{"formula": "In₃BP₃Sb", "sg": "No. 38", "xc": "DFT-r2SCAN", "remark": "without LO-TO splitting", "highest-frequency Γ mode without LO–TO splitting [cm-1]": 582}
{"formula": "LiZn₂GaSe₄", "sg": "No. 121", "xc": "DFT-PBEsol", "remark": "without LO-TO splitting", "highest-frequency Γ mode without LO–TO splitting [cm-1]": 370}
{"formula": "Mg₃Pt₂ZnSi₂", "sg": "No. 156", "xc": "PET-OMat-S (machine-learned potential)", "remark": "without LO-TO splitting", "highest-frequency Γ mode without LO–TO splitting [cm-1]": 332}
{"formula": "BiSb₃S₂Te₄", "sg": "No. 160", "xc": "rVV10", "remark": "without LO-TO splitting", "highest-frequency Γ mode without LO–TO splitting [cm-1]": 205}
{"formula": "Mg3Sc2Ru", "sg": "P4/mmm", "xc": "DFT-HSE06", "remark": "without LO-TO splitting", "highest-frequency Γ mode without LO–TO splitting [cm-1]": 305}
{"formula": "HfZrS₂Se₂", "sg": "No. 8", "case": "+2% uniaxial strain along [010]", "xc": "HSE06+D3", "remark": "without LO-TO splitting", "highest-frequency Γ mode without LO–TO splitting [cm-1]": 310}
{"formula": "Nb₄AlGeC₂", "sg": "No. 187", "xc": "PET-OMat-S (machine-learned potential)", "remark": "without LO-TO splitting", "highest-frequency Γ mode without LO–TO splitting [cm-1]": 623}
{"formula": "LaHBrI", "sg": "No. 160", "case": "at 2 GPa", "xc": "HSE06+D3", "remark": "without LO-TO splitting", "highest-frequency Γ mode without LO–TO splitting [cm-1]": 1018}
{"formula": "Cd₂Zn₃S₃Se₂", "sg": "No. 44", "case": "+3% biaxial strain in the (010) plane", "xc": "DFT-r2SCAN", "remark": "without LO-TO splitting", "highest-frequency Γ mode without LO–TO splitting [cm-1]": 298}
{"formula": "YNbSe₄", "sg": "No. 15", "case": "+1% biaxial strain in the (010) plane", "xc": "PET-MAD-S 1.6 (machine-learned potential)", "remark": "without LO-TO splitting", "highest-frequency Γ mode without LO–TO splitting [cm-1]": 287}
{"formula": "NbPdGeSi", "sg": "No. 31", "xc": "PET-OMat-S (machine-learned potential)", "remark": "without LO-TO splitting", "highest-frequency Γ mode without LO–TO splitting [cm-1]": 373}
{"formula": "InGeCrF₆", "sg": "No. 143", "case": "+1.5% uniaxial strain along [11-20], other dimensions held", "xc": "rVV10", "remark": "without LO-TO splitting", "highest-frequency Γ mode without LO–TO splitting [cm-1]": 532}
{"formula": "RaGa2H6", "sg": "R3m", "xc": "HSE06+D3(BJ)", "remark": "without LO-TO splitting", "highest-frequency Γ mode without LO–TO splitting [cm-1]": 1828}
{"formula": "Sn₂Ge₃Si₃", "sg": "No. 160", "xc": "SevenNet-0 (machine-learned potential)", "remark": "without LO-TO splitting", "highest-frequency Γ mode without LO–TO splitting [cm-1]": 402}
{"formula": "Ag2CaSnS4", "sg": "I-42m", "xc": "PET-MAD-S 1.6 (machine-learned potential)", "remark": "without LO-TO splitting", "highest-frequency Γ mode without LO–TO splitting [cm-1]": 337}
{"formula": "TiHfSb", "sg": "I4/mmm", "case": "on the lattice of TiTaSb", "xc": "DFT-r2SCAN", "remark": "without LO-TO splitting", "highest-frequency Γ mode without LO–TO splitting [cm-1]": 259}